## SiH2Cl2 adsorbed on Si-terminated IrSi(011) (axes b < a < c) precovered with 5.1 F per nm², 1.57 nm² cell
rev-vdW-DF2 results
remark: it may split as it lands
minimum adsorbate–surface H–Ir distance: 1.92 angstrom
intra-adsorbate Cl–Si bond length: 2.04 angstrom
longest silicon-hydrogen bond length in the adsorbate: 1.56 angstrom

## 4H-SiC (space group P63mc), Cr migration by the interstitial mechanism, path: the lowest for long-range travel within one plane, charge +1
DFT (r2SCAN) results
remark: a change of spin could lower the barrier; the supercell may bias an open shell's anisotropy; not checked against measurements
lowest principal value of the migration dipole tensor, P_saddle − ⟨P_ground⟩ with the ground state averaged over its orientations (positive when it dilates the lattice): -1.4 eV
middle eigenvalue of ΔP = P_saddle − ⟨P_ground state⟩, with ⟨ ⟩ the average over orientations (positive for lattice expansion): 5.1 eV
ΔP_max, largest principal elastic dipole of the transition state after subtracting the orientation-averaged ground-state dipole (positive for dilatation of the crystal): 32.1 eV

## gas-phase protolysis Hf(N(CH3)2)4 + (CH3)3CNH2 → Hf((CH3)3CNH)(N(CH3)2)3 + HN(CH3)2
ωB97X-D3(BJ) results
entropy of activation at 298 K and 1 bar (singlet pathway, from separated reactants): -206.2 J/(mol K)
ZPE(TS) − ΣZPE(isolated reactants) for the singlet path: -2.5 kJ/mol

## (2×1)-reconstructed Si(100) surface with each dimer atom capped by one Cl, Ti atom (in I3Ti; bonded to 3 I, and to Cl of the surface) of reacted TiI4 (split into ClI3Ti (with Cl from the slab, with no bond to the surface) and I (on Si)), coverage 0.85 per nm²
r2SCAN+rVV10 results
remark: other products may be lower
shortest Ti-I bond distance: 2.54 angstrom
d_max(Ti–I): 2.55 angstrom
adsorbate–substrate bond distance d(Ti–Cl): 2.18 angstrom
vertical offset Δz from the highest non-H atom of the pre-adsorption surface: 3.9 angstrom

## zircon-type ZrSiO4, F_O, net spin 1 μB at charge 0 and 0 μB at charge -1, in a metastable form at charge 0
DD-r2SCAN results
remark: one charge is never the lowest (negative U); such values missed their lab check
photoluminescence linewidth at 0 K for recombination of a valence-band hole with the defect in charge state -1: 0.79 eV

## reaction Ir(acac)3(g) + 3/2 SiH4(g) → Ir(s) + 3/2 SiH3OC(CH3)(CHC(CH3)(O))(g) + 3 C2H4(g) + 3/2 CO2(g), acac: acetylacetonate
optB88-vdW//rev-vdW-DF2 results
remark: this method missed its lab check, putting depositions too far uphill
reaction energy (electronic): 0.57 eV
ΔG_rxn (200 °C, each gas at 1 bar): -2.45 eV
ΔG_rxn (300 °C, each gas at 1 bar): -3.05 eV
ΔG_rxn (400 °C, each gas at 1 bar): -3.64 eV

## amorphous indium-gallium oxide (1:2 In:Ga), Ga atom (neighbours O at 1.81, 1.82, 1.85 and 1.87 Å; nearest metal Ga at 3.14 Å; 2.42 Å from the defect) at interstitial H (charge +1; as a hydroxyl; nearest metals Ga at 2.4 Å, Ga at 2.5 Å, In at 3.0 Å, Ga at 3.2 Å and Ga at 3.3 Å)
LAK ΔSCF on r2SCAN geometries results
remark: not checked against measurements; a learned potential made the glass; includes a lasting rearrangement of the glass; without the cell's charged background, about 0.2 eV higher per unit of positive charge
Ga 2p core-level binding energy shift relative to the Ga average in the defect-free film: 0.20 eV

## dried amorphous SiO2, with strained, exposed Si and 1.4 free OH per nm², C atom (bonded to H, 2 C and Mg; C-C 1.37 to 1.48 Å, C-Mg 2.34 Å) of intact adsorbed MgCp2, coverage 0.69 per nm²
r2SCAN+rVV10 results
remark: one small patch, and a learned potential made the glass; the surface is metastable, as it has a lower form; partly dissociated, with a bond stretched by over 18%; at best metastable, as a reacted form is lower
carbon–hydrogen bond length: 1.08 angstrom
vertical offset Δz from the highest non-H atom of the pre-adsorption surface: 1.4 angstrom

## iridium dioxide (IrO2) (space group P42/mnm), Sn diffusing by the vacancy mechanism, on Ir's site, paired with a vacancy of Ir
DFT (r2SCAN) results
remark: not checked against measurements; a structure wasn't relaxed in its final electronic state
solute–vacancy binding energy (positive = attractive): 0.03 eV

## surface reaction HCHO* → CH2* + O* over η2-CuAl(001) (Al/Cu termination, b < c < a setting)
rev-vdW-DF2 results
remark: this method missed its lab check
activation energy from the adsorbed reactant: 0.96 eV
transition-state level on the energy profile, with the gas-phase reactant as zero: -1.22 eV

## uncoated wurtzite-phase ZnO (10-10), ordered monolayer of the carboxylic acid C9H18O2 (R-COOH → RCOO* + H*, R = octyl, H* on a surface anion)
rev-vdW-DF2 results
remark: not checked against measurements; a small difference, which magnifies errors
ΔE per added molecule (2.98 → 3.98 molecules/nm², ΔE < 0 favorable): -1.8 eV
ΔE per added molecule (3.98 → 4.47 molecules/nm², ΔE < 0 favorable): -1.8 eV

## the reaction SiH4* → SiH3* + H* on Si-terminated MnP-type RhSi(011) (axes b < a < c) precovered with 4.4 PF3 per nm², 1.58 nm² cell
harmonic transition-state theory on r2SCAN+rVV10//rev-vdW-DF2 results
remark: the same calculation in rev-vdW-DF2 missed its lab check on clean surfaces' barriers; an adsorbed state may be short-lived; it may split as it lands; no saddle was found on the path
log10 of the forward rate constant in s⁻¹ at 200 °C: 12.6
log10 of the forward rate constant in s⁻¹ at 300 °C: 12.4
log10 of the forward rate constant in s⁻¹ at 400 °C: 12.3

## tantalum monocarbide (TaC) (space group Fm-3m), fluorine atoms randomly occupying carbon lattice sites, 12.0 per 100 lattice sites, or 24% of the C sites
DFT-PBEsol results
remark: the lattice partly rebuilt itself on relaxing
electronic density of states at the Fermi energy, N(E_F): 0.34 states/(eV atom)

## the reaction HCOOH* → CHOH* + O* on Rh(111) precovered with 1.3 acac per nm², 1.57 nm² cell, acac: acetylacetonate
RPBE//rev-vdW-DF2 results
remark: the barrier may be too high, as the path starts above the reactants' lowest state; the clean surface's value is doubtful; the clean surface's cell may differ in width
change in apparent activation energy relative to the clean surface, both measured from the gas phase: 0.01 eV

## amorphous gallium-zinc oxide (1:5 Ga:Zn), Zn atom (bonded to 4 O; 3.77 Å from the defect) at an O vacancy holding two H (charge 0; as two H on metals; the missing O was bonded to 4 Zn; nearest metals Zn at 1.6 Å, Zn at 2.1 Å, Zn at 2.1 Å, Zn at 2.7 Å and Zn at 3.5 Å)
DFT (r2SCAN) results
remark: not checked against measurements; a learned potential made the glass; includes a lasting rearrangement of the glass; with the core hole its sign may differ
Zn 1s XPS binding energy shift (initial-state approximation) referenced to the mean of all Zn sites in the defect-free film: -0.30 eV
defect-induced initial-state shift in the Zn 1s binding energy of the same atom: -0.27 eV

## hydroxyl-covered monoclinic HfO2(-111) with OH densities of 2.3 nm⁻² (terminal) and 2.3 nm⁻² (bridging), N atom (in C16H41HfN4; bonded to H, 2 C and Hf) of reacted Hf(NEt2)4 (turned into C16H41HfN4 (with H from the slab, on O)), coverage 0.57 per nm²
r2SCAN+rVV10 results
remark: other products may be lower
nitrogen–hydrogen bond length: 1.02 angstrom
nitrogen–carbon bond length: 1.48 angstrom
nitrogen–hafnium bond length: 2.56 angstrom
vertical offset Δz from the highest non-H atom of the pre-adsorption surface: 1.5 angstrom

## hydrolytic cleavage of the Si-C bond in aqueous SiF3-CH3 (a cluster representing a low-k OSG dielectric), 6 further explicit waters, in pure water, associative path
ωB97M-V/SMD//B3LYP-D4 results
remark: this method missed its lab check
electronic energy of the exit-channel complex relative to the separated-reactant asymptote: -125.4 kJ/mol

## unsupported 6-cation-layer (010) slab cleaved from ferroelectric o-Hf0.5Zr0.5O2 (Pca21), polar axis c, Hf and Zr in alternate planes, 2×1 cell, bare, doped with 2 Y for Hf and 1 O vacancy per 53 Å² cell, dopants in the second cation layer
r2SCAN+rVV10 results
remark: this method missed its lab check; includes a move of the O vacancy to the surface; includes a rearrangement of a face with the dopants in the middle
yttrium segregation energy with respect to the slab center (negative values favor segregation): 0.107 eV per Y

## bilayer of WSiGeN4 (N-Ge-N-W-N-Si-N from the bottom) on MoSi2N4 in AbBcBbA CaAbAaC stacking, sites lettered from the bottom, anions in capitals, strained to a common lattice
optB86b-vdW results
remark: not checked against measurements
E_rel vs. AbBcBbA BcCaCcB stacking: 4.76 meV per unit cell
vertical separation between the closest atomic planes of neighboring layers: 2.951 angstrom
potential step ΔV (upper minus lower vacuum): 454.8 mV
rigid-layer shear (C) mode frequency: 15.3 cm^-1
rigid-layer LBM frequency: 29.2 cm^-1

## GaAs(110) with 1 ML OH atop surface Ga and 1 ML H atop surface As (one per site), gain peak (mostly the O-H stretch of OH bonded to Ga) in the infrared difference spectrum (after less before, reacting groups only, field normal to the surface, 20 cm-1 line width) of the step O-H* + SiMe3(NMe2) → O-SiMe3* + HNMe2, 1.4 nm² cell
r2SCAN+rVV10 results
remark: not checked against measurements; the product may have lower forms
per-cell gain in infrared absorption intensity, given as that of one equally tall line: 5.1 km/mol

## reaction MoH2Cp2* + H* → MoH2(Cp)* + CpH* on Si-terminated Mo5Si3(110)
harmonic transition-state theory on r2SCAN+rVV10//rev-vdW-DF2 results
remark: the same calculation in rev-vdW-DF2 missed its lab check on barriers; the path may rise further; only an estimate, as no saddle converged
base-10 logarithm of the per-site forward rate constant in s⁻¹ at 200 °C and unit coverages: -1.8
base-10 logarithm of the per-site forward rate constant in s⁻¹ at 300 °C and unit coverages: 1.0
base-10 logarithm of the per-site forward rate constant in s⁻¹ at 400 °C and unit coverages: 3.0
log10 of the site-normalized backward rate constant in s⁻¹ at unit coverages, 300 °C: -14.6

## gaseous SiMeEt, name: ethyl(methyl)silicon
binary-encounter-Bethe (BEB) theory on G0W0 levels//ωB97X-D3(BJ) results
remark: not checked against measurements
electron-impact TICS at 10 eV: 0.518 Å²
electron-impact TICS at 12 eV: 1.24 Å²
electron-impact TICS at 15 eV: 2.71 Å²
electron-impact TICS at 20 eV: 5.93 Å²
electron-impact TICS at 30 eV: 10.2 Å²
electron-impact TICS at 50 eV: 13.1 Å²

## intermetallic Al3Hf (space group I4/mmm), unsupported Ø 1.05 nm nanowire with [100] axial orientation, made, D022 structure, 20 atoms per repeat, as Al15Hf5, 300 K, current along the wire
DFT (r2SCAN) results
remark: not checked against measurements; partly reconstructed from the ideal cut
ballistic conductance G_b: 7.03 G₀
area-normalized ballistic conductance: 0.628 ×10¹⁵ S/m²
ballistic G/A as a fraction of the bulk value: 1.21
CRTA conductivity divided by the bulk value at identical τ: 0.804

## amorphous indium-gallium oxide (1:5 In:Ga), Ga atom (bonded to 5 O; 3.49 Å from the defect) at an O vacancy holding one H (charge +1; as H on metal; the missing O was bonded to 1 In and 2 Ga; nearest metals Ga at 1.9 Å, Ga at 2.1 Å, In at 2.2 Å, Ga at 3.6 Å and Ga at 3.6 Å)
DFT (r2SCAN) results
remark: such values missed their lab check; a learned potential made the glass
⁷¹Ga quadrupolar coupling constant C_Q: 18.1 MHz
EFG asymmetry parameter η: 0.39